compound  method  remark  result
amorphous Si81B19 oxynitride with 37% N  r2SCAN with HSE06's shift  a learned potential made the glass  calculated Tauc gap 5.43 eV; n at 633 nm 1.655
amorphous Ge23.5Sb8Se68.5  r2SCAN+D3  a learned potential made the glass  formation energy -0.177 eV atom⁻¹
amorphous tin zinc aluminum indium oxide (Zn/(Sn+Zn+Al+In) = 0.26, Al/(Sn+Zn+Al+In) = 0.18, In/(Sn+Zn+Al+In) = 0.07)  r2SCAN with HSE06's shift  a learned potential made the glass  n at 633 nm 2.006
amorphous silicon phosphorus aluminum oxide (P/(Si+P+Al) = 0.26, Al/(Si+P+Al) = 0.06)  r2SCAN with HSE06's shift  a learned potential made the glass  calculated Tauc gap 7.74 eV; n at 633 nm 1.466
a-SiAlZrON (17.5 at.% Si, 13.5 at.% Al, 5.5 at.% Zr, 57.8 at.% O and 5.7 at.% N)  r2SCAN with HSE06's shift  a learned potential made the glass  calculated Tauc gap 4.95 eV; n at 633 nm 1.703
amorphous hafnium lanthanum aluminum titanium oxide (La/(Hf+La+Al+Ti) = 0.24, Al/(Hf+La+Al+Ti) = 0.11, Ti/(Hf+La+Al+Ti) = 0.11)  r²SCAN  a learned potential made the glass  low-frequency dielectric constant 20.6
a-Te-Se-Ge (33 at.% Se and 23 at.% Ge, balance Te)  r2SCAN with HSE06's shift  a learned potential made the glass  n at 1550 nm 3.589
amorphous Zn40Ga27Al17Sn16 oxide  r2SCAN with HSE06's shift  a learned potential made the glass  n at 633 nm 1.905
amorphous In57Sn21Zn13Hf9 oxide  r²SCAN  a learned potential made the glass  low-frequency dielectric constant 16.4
amorphous aluminum calcium silicon oxide (Ca/(Al+Ca+Si) = 0.27, Si/(Al+Ca+Si) = 0.09)  r²SCAN  a learned potential made the glass  low-frequency dielectric constant 8.57
a-Se-Te-As (22 at.% Te and 5 at.% As, balance Se)  r2SCAN+rVV10  a learned potential made the glass  dens. 4.657 g/cm3; elastic modulus (E) 13.4 GPa; average number of nearest neighbors per atom 2.14; avg. bond length 2.491 Å
amorphous titanium lanthanum tantalum oxide (La/(Ti+La+Ta) = 0.31, Ta/(Ti+La+Ta) = 0.08)  r2SCAN with HSE06's shift  a learned potential made the glass  calculated Tauc gap 4.29 eV; n at 633 nm 2.247
a-Te-Ga-Se (15 at.% Ga and 8 at.% Se, balance Te)  r2SCAN+rVV10  a learned potential made the glass  dens. 5.495 g/cm3; elastic modulus (E) 21.4 GPa; average number of nearest neighbors per atom 2.60; avg. bond length 2.719 Å; formation energy -0.0709 eV atom⁻¹
amorphous Si60Ca32Y8 oxynitride with 47% N  r2SCAN with HSE06's shift  a learned potential made the glass  calculated Tauc gap 4.77 eV; n at 633 nm 1.857
a-SiYScON (27.5 at.% Si, 6.5 at.% Y, 4.2 at.% Sc, 43.3 at.% O and 18.5 at.% N)  a learned potential  -  dens. 3.196 g/cm3; number density of atoms 77.28 atoms/nm³; average cation coordination 4.571
a-IGTO (In:Sn:Ga = 41:40:19)  r2SCAN with HSE06's shift  a learned potential made the glass  n at 633 nm 2.069